Task: estimate the r2SCAN result for CeF6RbTl in P42nm.
Answer: heat of formation -3.3 eV atom⁻¹

Task: estimate the r2SCAN result for BaLaPd4 in F-43m.
Answer: mean Bader charge on barium atoms 1.07 e, mean Bader charge on lanthanum atoms 1.45 e and mean Bader charge on palladium atoms -0.63 e

Task: estimate the r2SCAN result for AgCl4LiMg in Imma.
Answer: V/N 22 Å³ per atom

Task: estimate the r2SCAN+rVV10 shifted to the HSE06 gap result for RhS3Sb in P21/m.
Answer: RI at 589 nm (almost normal to the bc plane) 3.68, refractive index n along [010] at λ = 589 nm 4.27 and principal index of refraction at λ = 589 nm with vibration direction 10° from c 4.35

Q: What does r2SCAN give for SrPd5Au7 in Imm2?
A: The CIELAB lightness L* is 77, the CIELAB a* (+ red, − green) is 2, the CIELAB b* is 4 and the chroma (C*_ab) is 4.

Task: estimate the r2SCAN+rVV10 result for C5H4N2O3S2 in P-1.
Answer: convex hull distance ΔE_hull 160 meV/atom, cohesive energy (E_coh) 4.92 eV atom⁻¹ and ρ_calc 1.99 g/cm3

Q: What does r2SCAN give for Au2BaF12 in P-43m?
A: The electron effective mass m* is 6.10 m_e.

Task: estimate the r2SCAN+rVV10 result for Sc2Te3 in R-3.
Answer: mean Bader charge on scandium atoms 1.69 e and mean Bader charge on tellurium atoms -1.12 e

Task: estimate the r2SCAN result for KC3O4N5 in P21/c.
Answer: n-type DOS effective mass 6.3 m_e, electron effective density of states (Nc) at room temperature 4e+20 per cm³, energy separation to the next conduction band 0.00 eV, m_h* 34 m_e, valence band DOS mass 21 m_e and effective density of states for holes at room temperature 2.4e+21 per cm³

Task: estimate the r2SCAN result for AgF6IrLi in C2/c.
Answer: effective mass of electrons at an angle of 23° to [101] 3.4 m_e, electron effective mass along [010] 10 m_e and effective mass of electrons at an angle of 13° to [10−1] 42 m_e

Q: What does r2SCAN+rVV10 give for C6H20N2O9Pt in P-1?
A: The heat of formation is -0.7 eV atom⁻¹.

Task: estimate the r2SCAN result for LaMg2Ga2 in I4/mmm.
Answer: calculated VBM–CBM gap 0.0 eV

Task: estimate the r2SCAN result for P2Sc3Se in P-3m1.
Answer: plasma frequency 3.72 eV, RMS Fermi velocity 6.59 ×10⁵ m/s, ρ_0 × λ 23.8 ×10⁻¹⁶ Ω m², minimum unscreened plasma frequency 2.44 eV, largest principal plasma frequency 4.22 eV and product of resistivity and electron mean free path along the most favourable axis 18.7 ×10⁻¹⁶ Ω m²

Task: estimate the r2SCAN+rVV10 result for C15H9NO6 in P21/m.
Answer: mean Bader charge on carbon atoms 0.26 e, mean Bader charge on hydrogen atoms 0.18 e, mean Bader charge on oxygen atoms -0.95 e and mean Bader charge on nitrogen atoms 0.26 e

Task: estimate the r2SCAN result for PSc4Se2Si in P2/m.
Answer: heat of formation -1.6 eV atom⁻¹

Task: estimate the r2SCAN result for CsIn3F10 in Pmma.
Answer: slope of E_g versus pressure 95.0 meV/GPa, calculated band gap volume deformation potential -4.18 eV, calculated direct-gap volume deformation potential a_V -4.18 eV and incompressibility K 44.1 GPa

Task: estimate the r2SCAN result for AlHf8 in I4/mmm.
Answer: spectral position of the reflectivity minimum 410 nm and reflectance at the local minimum of the reflection spectrum 45 %

Task: estimate the r2SCAN result for Ca6AlN5 in P63/mcm.
Answer: electron eff. mass (ab plane) 0.45 m_e and electron mass parallel to the c-axis 0.33 m_e

Task: estimate the r2SCAN result for IrK2O12Ta3 in R-3m.
Answer: N(E_F) 0.29 per eV per atom

Task: estimate the r2SCAN result for Sr2Rh5Cu5 in Pmmm.
Answer: average QTAIM atomic volume of Sr 16.9 Å3, average QTAIM atomic volume of Rh 19.1 Å3 and average QTAIM atomic volume of Cu 13.5 Å3

Task: estimate the r2SCAN result for Ba3Bi2N2Sr3 in P63/mmc.
Answer: r2SCAN-calculated gap in the absence of spin-orbit effects 1.00 eV

Q: What does r2SCAN give for AuS2Se3Y6 in C2/m?
A: The elastic stiffness constant C46 is 20.6 GPa.

Q: What does r2SCAN give for Ag2Al2Au7 in Imm2?
A: The electric field gradient V_zz at Al is -1.97 ×10²¹ V/m², the asymmetry parameter of the electric field gradient at Al is 0.16, the Al NQCC (absolute value) is 6.97 MHz and the highest Al NQR frequency is 2.08 MHz.

Task: estimate the r2SCAN result for Ca8Ni2Zn in Cm.
Answer: plasma frequency 2.18 eV, RMS Fermi velocity 2.77 ×10⁵ m/s, ρ_0 × λ 31.3 ×10⁻¹⁶ Ω m², minimum unscreened plasma frequency 2.05 eV, largest principal plasma frequency 2.33 eV and product of resistivity and electron mean free path along the most favourable axis 27.7 ×10⁻¹⁶ Ω m²

Task: estimate the r2SCAN result for AgLi3S2 in Ibam.
Answer: energy separation between the two highest valence bands 0.44 eV

Task: estimate the r2SCAN+rVV10 result for Br4PbZn in I41/amd.
Answer: n-type DOS effective mass 3.0 m_e, electron effective density of states (Nc) at room temperature 1.3e+20 per cm³, energy separation to the next conduction band 0.00 eV, m_h* 1.1 m_e, valence band DOS mass 3.4 m_e and effective density of states for holes at room temperature 1.6e+20 per cm³

Q: What does r2SCAN give for Sc5Ni4Ge6 in Immm?
A: The ε_2^inter(0.5 eV) is 41, the ε_2^inter(0.75 eV) is 29, the ε_2^inter(1 eV) is 23, the ε_2^inter(1.25 eV) is 22, the ε_2^inter(1.5 eV) is 22 and the ε_2^inter(2 eV) is 21.

Q: What does r2SCAN give for Ag2SrY2 in P4/mbm?
A: The NN Ag–Ag separation is 3.06 Å, the nearest-neighbour Y–Ag distance is 3.11 Å and the nearest-neighbour Sr–Ag distance is 3.33 Å.

Q: What does r2SCAN+rVV10 give for I6PaZr in P-31m?
A: The I NQCC (absolute value) is 257 MHz and the highest I NQR frequency is 71.5 MHz.

Task: estimate the r2SCAN result for Pd4Ti3Zn2 in C2/m.
Answer: 3d orbital population per Ti atom (occupied states) 2.9, occupied Ti 3d band center relative to the Fermi level -2.29 eV, 4d orbital population per Pd atom (occupied states) 9.2, occupied Pd 4d band center relative to the Fermi level -3.92 eV, 3d orbital population per Zn atom (occupied states) 9.9 and occupied Zn 3d band center relative to the Fermi level -7.74 eV

Task: estimate the r2SCAN result for Hf2NPtTi in P4/mmm.
Answer: ε_2^inter(0.5 eV) 35, ε_2^inter(0.75 eV) 22, ε_2^inter(1 eV) 26, ε_2^inter(1.25 eV) 24, ε_2^inter(1.5 eV) 22 and ε_2^inter(2 eV) 17

Task: estimate the r2SCAN+rVV10 result for MnSn3Te4 in Cmmm.
Answer: DOS at the Fermi level (SOC included) 0.006 per eV per atom